First-principles data

formula  system  theory  remark  result
amorphous GaF3  ligand transfer F* + TiCl4 → Cl* + TiFCl3, which hands Cl to a top Ga atom (originally bonded to 5 F), 1.39 nm² cell  r2SCAN+rVV10  this method missed its lab check on barriers; a higher saddle may lie on the way; a ligand has nearly transferred in the adsorbed state; a lower path may exist; a more strongly bound state lies off this path; one site of one small amorphous model; the barrier may be largely the molecule's release from another site; the saddle may be that of another motion  largest cumulative energy rise from any state to a later one on the reaction and desorption pathway 0.87 eV
hydroxylated wurtzite ZnO(0001), with 5.6 bridging OH per nm²  reaction O-H* + Ti(OiPr)4 → O-Ti(OiPr)3* + iPrOH (first ligand exchange), 1.08 nm² cell  HSE06-D3(BJ)//r2SCAN+rVV10  r2SCAN+rVV10 missed its lab check on barriers; the polar slab has an unscreened field  max(E$_{j}$ − E$_{i}$) over all states i and later states j of the reaction path, including the desorbed state 0.82 eV
α-cristobalite SiO2(101) with 4.9 single silanols per nm²  reaction O-SiH2(NEt2)* + OH → O-SiH2(NEtCHMe)* + H2O (hydrogen abstraction by a radical; following O-H* + SiH2(NEt2)2 → O-SiH2(NEt2)* + HNEt2; the grafted Si is bonded to one O of the surface), 1.63 nm² cell  HSE06-D3(BJ)//r2SCAN+rVV10  not checked against measurements; no saddle was found  overall barrier E$_{b}$ (biggest climb from any state to a downstream state, up to and including desorption) 0.22 eV
out-diffusion of phosphorus at the (100) face of copper  θ = 1.7 P atoms nm⁻², segregation from the preferred site 2.15–4.3 Å deep to the preferred surface site  rev-vdW-DF2  not checked against measurements; the saddle leads to a state with a displaced host atom  overall activation energy (no ZPE) 0.21 eV; ΔZPE‡ -0.02 eV; kinetic prefactor (300 °C) 5.9e+12 s⁻¹
amorphous HfO2 with 6.7 OH per nm²  etch step *Hf + *OH + HF(g) + HF(g) → *Hf-F + HF(g) + H2O(g) (HF turning OH into H2O, with a second HF as the proton's relay), 1.19 nm² cell  r2SCAN+rVV10  not checked against measurements; a better way to the gas may need less; no saddle was found; one patch of a glass that a learned potential made; the barrier from the intact adsorbed state is unknown  largest cumulative energy rise from any state to a later one on the reaction and desorption pathway 2.07 eV
Ge(100)-(2×1), with one H on each dimer atom  etch step (*Ge)2(*GeH)Ge• + FNO(g) → (*Ge)2(*GeH)GeF + NO(g) (the dangling bond taking F from FNO), 1.28 nm² cell  HSE06-D3(BJ)//r2SCAN+rVV10 with a ωB97M-V cluster correction  r2SCAN+rVV10 missed its lab check on barriers; no saddle was found; semilocal DFT tends to lower or remove radicals' barriers; the barrier from the intact adsorbed state is unknown  max(E$_{later}$ − E$_{earlier}$) over all pairs of states on the reaction pathway, desorption included 0.18 eV
inward diffusion of P on Si/Ti-terminated TiSi$_{2}$ (C54) (131)  Miller indices for a < b < c, phosphorus at 1.4 atoms/nm², surface-to-subsurface, from the lowest-energy surface site to the lowest-energy site 0–2.15 Å deep  rev-vdW-DF2  not checked against measurements; the saddle leads to a state with a displaced host atom  overall activation energy (no ZPE) 3.90 eV; ΔZPE‡ 0 eV; kinetic prefactor (300 °C) 2.7e+12 s⁻¹
clean RuO$_{2}$(110) surface  etch step *Ru + *OH + HCl(g) → *Ru-Cl + H2O(g) (HCl turning OH into H2O; once the site has reacted with 1 HCl), simulation cell with a 1.18 nm² cross-section parallel to the surface  RPBE//r2SCAN+rVV10  not checked against measurements; a better way to the gas may need less; its electronic state is in doubt; no saddle was found; r2SCAN+rVV10's magnetism here may be an artefact  largest cumulative energy rise from any state to a later one on the reaction and desorption pathway 1.44 eV
hydroxylated bixbyite In2O3(111), with 3.4 bridging OH per nm²  reaction O-H* + InMe3 → O-InMe2* + CH4 (first ligand exchange), 1.78 nm² cell  RPBE//r2SCAN+rVV10  r2SCAN+rVV10 missed its lab check on barriers; the path ends above the lowest product, and the step's own rise may be far lower  max(E$_{j}$ − E$_{i}$) over all states i and later states j of the reaction path, including the desorbed state 0.47 eV
outward diffusion of O at the Si-terminated ZrSi2(021) surface  axes c < a < b, the most weakly bound atom of an adsorbed layer of 9.8 O atoms/nm² (6 per cell), with the others left on the surface, from its most stable site up to 2.58 Å deep to that on the surface  rev-vdW-DF2  not checked against measurements; metastable, as a structure with a displaced host atom lies lower; magnetic, but relaxed without spin  overall activation energy (no ZPE) 0.32 eV; ΔZPE‡ -0.02 eV; kinetic prefactor (300 °C) 7.5e+12 s⁻¹
inward diffusion of F at the Mo(111) surface  the most weakly bound atom of an adsorbed layer of 9.7 F atoms/nm² (5 per cell), with the others left on the surface, from its most stable site up to 2.15 Å deep to that 2.15 to 4.3 Å deep  BEEF-vdW on rescaled rev-vdW-DF2 geometries  not checked against measurements; metastable, as a structure with another adatom moved lies lower  overall activation energy (no ZPE) 0.36 eV
hydroxylated β-Ga$_{2}$O$_{3}$(010) with 5.8 terminal and 5.8 bridging OH/nm²  reaction O-H* + SnMe(NMe2)3 → O-SnMe(NMe2)2* + HNMe2 (first ligand exchange), cell cross-section 1.37 nm² parallel to the surface  HSE06-D3(BJ)//r2SCAN+rVV10  r2SCAN+rVV10 missed its lab check on barriers; a barrierless path may exist; the path ends above the lowest product, and the step's own rise may be far lower  max(E$_{j}$ − E$_{i}$) over all states i and later states j of the reaction path, including the desorbed state 0.97 eV
fluorinated (0001)-oriented alpha-phase Al$_{2}$O$_{3}$, fluorine areal density 10.2×10¹⁴ cm⁻²  ligand transfer F* + Sn(acac)2 → acac* + SnF(acac), which hands acac to a top Al atom (originally bonded to 2 O and 2 F), simulation cell with a 1.37 nm² cross-section parallel to the surface  r2SCAN+rVV10  this method missed its lab check on barriers; a lower path may exist; a more strongly bound state lies off this path; the saddle covers only part of the step; the saddle may be that of another motion; the starting site has a lower form  largest cumulative energy rise from any state to a later one on the reaction and desorption pathway 1.06 eV
(110) surface of ZnF$_{2}$  ligand transfer F* + BBr3 → Br* + BFBr2, which hands Br to a top Zn atom (originally bonded to 5 F), simulation cell with a 1.65 nm² cross-section parallel to the surface  ωB97M-V//r2SCAN+rVV10  r2SCAN+rVV10 missed its lab check on barriers; a higher saddle may lie on the way; a lower path may exist; a more strongly bound state lies off this path; the product has a lower form  largest cumulative energy rise from any state to a later one on the reaction and desorption pathway 0.84 eV
amorphous AlOF  ligand transfer F* + HCOOH → HCOO* + HF, which hands HCOO to a top Al atom (originally bonded to 4 F and 2 O), 1.39 nm² cell  RPBE//r2SCAN+rVV10  r2SCAN+rVV10 missed its lab check on barriers; a higher saddle may lie on the way; one site of one small amorphous model; other bonds change too; the barrier may be largely the molecule's release from another site; the product has a lower form; the starting site has a lower form  largest cumulative energy rise from any state to a later one on the reaction and desorption pathway 2.91 eV
bulkward diffusion of H at tetragonal-phase MoSi$_{2}$(110) (Mo/Si termination)  1.9 H nm⁻², initial state: lowest-energy site ≤ 2.15 Å deep, final state: lowest-energy site 2.15–4.3 Å deep  r2SCAN+rVV10 on rescaled rev-vdW-DF2 geometries  not checked against measurements  overall activation energy (no ZPE) 0.60 eV
penetration of atomic nitrogen into the silicon-terminated (10-12) surface of NbSi$_{2}$  N areal density 1.0 nm⁻², initial state: most stable surface site, final state: most stable subsurface site no deeper than 2.15 Å  BEEF-vdW on rescaled rev-vdW-DF2 geometries  not checked against measurements  overall activation energy (no ZPE) 1.89 eV
inward transport of oxygen atoms at the (10-11)-oriented ruthenium surface  1.5 O nm⁻², initial state: lowest-energy site ≤ 2.15 Å deep, final state: lowest-energy site 2.15–4.3 Å deep  rev-vdW-DF2  this method missed its lab check  overall activation energy (no ZPE) 2.26 eV; ΔZPE‡ -0.02 eV; kinetic prefactor (300 °C) 7.5e+12 s⁻¹
(0001) surface of LaF$_{3}$  ligand transfer F* + SiF2Cl2 → Cl* + SiF3Cl, which hands Cl to a top La atom (originally bonded to 9 F), simulation cell with a 1.33 nm² cross-section parallel to the surface  r2SCAN+rVV10  this method missed its lab check on barriers; a higher saddle may lie on the way; a more strongly bound state lies off this path; other bonds change too  largest cumulative energy rise from any state to a later one on the reaction and desorption pathway 0.55 eV
Ge(001)-(2×1)-H surface  reaction GeH3(g) + H* → GeH4(g) (abstraction by a radical) at a surface Sn atom next to Ge, cell cross-section 2.56 nm² parallel to the surface  HSE06-D3(BJ)//r2SCAN+rVV10  r2SCAN+rVV10 missed its lab check on barriers; no saddle was found  max(E$_{j}$ − E$_{i}$) over all states i and later states j of the reaction path, including the desorbed state 0.24 eV
RuAl(110) at a terrace F density of 1.0 per nm²  etch step *RuF + *F → RuF2(g) (the Ru is an adatom, and takes F from the terrace), simulation cell with a 1.00 nm² cross-section parallel to the surface  rev-vdW-DF2//r2SCAN+rVV10  not checked against measurements; its electronic state is in doubt; r2SCAN+rVV10's magnetism here may be an artefact; the open-shell product is less sure  largest cumulative energy rise from any state to a later one on the reaction and desorption pathway 4.80 eV
H/Si(100)-(2×1) with H-Si-Si-H dimers  etch step (*Si)2(*SiH)Si• + F2(g) → (*Si)2(*SiH)SiF + F(g) (the dangling bond taking F from F2), computational cell spanning 1.18 nm² in the surface plane  rev-vdW-DF2//r2SCAN+rVV10  r2SCAN+rVV10 missed its lab check on barriers; no saddle was found; other bonds change too; semilocal DFT tends to lower or remove radicals' barriers  max(E$_{later}$ − E$_{earlier}$) over all pairs of states on the reaction pathway, desorption included 4.10 eV
outward diffusion of O at the stepped Ir(211) surface  the most weakly bound atom of an adsorbed layer of 15.1 O atoms/nm² (11 per cell), with the others left on the surface, from its most stable site up to 2.15 Å deep to that on the surface  r2SCAN+rVV10 on rescaled rev-vdW-DF2 geometries  not checked against measurements  overall activation energy (no ZPE) 2.54 eV
inward transport of oxygen atoms at the (0001)-oriented titanium surface  O areal density 1.9 nm⁻², initial state: most stable surface site, final state: most stable subsurface site no deeper than 2.15 Å  rev-vdW-DF2  this method missed its lab check; magnetic, but relaxed without spin  overall activation energy (no ZPE) 1.62 eV; ΔZPE‡ -0.03 eV; kinetic prefactor (300 °C) 8.3e+12 s⁻¹
diffusion of subsurface N toward the Al/Ni-terminated NiAl(110) surface  5.7 N/nm² adlayer (4 per cell), initial state: weakest-bound atom at its most stable site up to 2.15 Å deep, final state: at its most stable surface site, others adsorbed throughout  BEEF-vdW on rescaled rev-vdW-DF2 geometries  not checked against measurements  overall activation energy (no ZPE) 0.95 eV
H migration toward the interior of Ti$_{5}$Si$_{3}$ at its Si/Ti-terminated (0001) facet  weakest-bound of 5 H adatoms per supercell (10.4 atoms/nm²), from its preferred subsurface site in the top 2.15 Å to its preferred site 2.15 to 4.3 Å below the surface, others still adsorbed  r2SCAN+rVV10 on rescaled rev-vdW-DF2 geometries  not checked against measurements; the slab may have a lower magnetic state  overall activation energy (no ZPE) 0.39 eV
6-fold site of α-AlF$_{3}$(01-12)  ligand transfer F* + SiHCl(CH3)2 → Cl* + SiHF(CH3)2, which hands Cl to a top Al atom (originally bonded to 6 F), simulation cell with a 1.92 nm² cross-section parallel to the surface  rev-vdW-DF2//r2SCAN+rVV10  r2SCAN+rVV10 missed its lab check on barriers; a lower path may exist; a more strongly bound state lies off this path; the barrier may be largely the molecule's release from another site; the saddle may be that of another motion  largest cumulative energy rise from any state to a later one on the reaction and desorption pathway 1.34 eV
fluorinated monoclinic ZrO2(-111), with 18.0 F per nm²  ligand transfer F* + SOCl2 → Cl* + SOFCl, which hands Cl to a top Zr atom (originally bonded to 5 F and 3 O), 1.33 nm² cell  RPBE//r2SCAN+rVV10  r2SCAN+rVV10 missed its lab check on barriers; a lower path may exist; other bonds change too; the barrier may be largely the molecule's release from another site; the ligand ends on another atom; the saddle covers only part of the step; the saddle may be that of another motion; the starting site has a lower form; the surface is metastable, as it has a lower form  largest cumulative energy rise from any state to a later one on the reaction and desorption pathway 1.28 eV